[r²SCAN+rVV10] F18 Ge1 Sn2 Sr3 (#155) (remark: doubtful: it includes the strain energy of another functional's geometry): ΔHf = -3.36 eV per atom
[PET-MAD-S 1.6 (machine-learned potential)] Ag2 Cu1 In1 La4 (#166): minimum optical phonon frequency ω_min at the Γ point (imaginary modes negative) = 45.26 cm-1
[r²SCAN+D3(BJ)] niobium(IV) oxychloride (#12): average volume per atom = 20.0 Å³ per atom
[MACE-MPA-0 (machine-learned potential)] C2 Ga1 Sn1 V4 (#187): average volume per atom = 12.8 Å³ per atom
[DFT-PBEsol] SrRh2Se6 (P-31m): compression modulus = 77 GPa
[r²SCAN+SOC] IrCo3Ni (Imm2), -1% biaxial strain in the (010) plane: density of electronic states g(E) within roughly 0.4 eV on either side of the Fermi level = 1.042 states/eV per atom, max. atomic spin moment ms = 1.925 μB, largest magnitude of the atomic orbital moment μL = 0.089 μB
[r²SCAN+D3(BJ)-ATM] Ba1 Cu1 O1 S1 (#47), -0.75% uniaxial strain along [001]: average volume per atom = 19.9 Å³ per atom
[PET-OMat-S (machine-learned potential)] Ga1 In2 Zr3 (#123): C44 = 72.37 GPa, Hill-averaged Poisson ratio = 0.295, polycrystalline P-wave velocity = 4.511 km/s, transverse wave speed cT in a polycrystalline solid = 2.430 km/s, θD from the mean sound velocity = 292.4 K
[DFT-r2SCAN] BaCu4Se3 (Cmcm), -1.5% biaxial strain in the (100) plane: average volume per atom = 19.6 Å³ per atom
[DFT-r2SCAN] Al2 Co3 Ir2 Pt1 (#47), +1% biaxial strain in the (001) plane: lattice parameter along the a axis = 3.745 Å, unit cell dimension b = 3.747 Å, lattice parameter c = 7.560 Å, density = 12.68 g/cm³, average distance from each atom to its closest neighbor = 2.612 Å, smallest first-neighbour distance of iridium = 2.588 Å
[optB86b-vdW] Pt3 S3 Se5 Ta1 (#156): density of electronic states g(E) within roughly 0.4 eV on either side of the Fermi level = 0.353 states/eV per atom
[SevenNet-0 (machine-learned potential)] C1 N4 Nb5 (#166) (remark: without LO-TO splitting): maximum zone-center phonon frequency (no LO-TO splitting) = 536 cm-1